{"formula": "an O vacancy with added 2 H near the interface of amorphous Al2O3 on amorphous InGaZn4O7", "case": "0.4 Å into the amorphous Al2O3 from interface 2", "xc": "DFT-r2SCAN", "remark": "one site in one model; a metastable level in HSE06; includes a wider rearrangement of the stack; the same calculation in HSE06 missed its lab check", "+1/0 trap level above the valence band edge of amorphous InGaZn4O7 [eV]": 0.61}
{"formula": "extra O atom at an interstitial site near the amorphous HfO2/amorphous InGaZn4O7 interface", "case": "d = 1.2 Å from interface 1 into a-HfO2, bonding: 2 O (q = +2), 2 Hf + 1 Zn (q = -2)", "xc": "TASK", "remark": "one site in one model; the glass itself may hold the carrier; the defect moves or rebonds away from this site; its depth differs with its charge; the same calculation in HSE06 missed its lab check", "+2/0 trap level above the valence band edge of amorphous InGaZn4O7 [eV]": 0.11}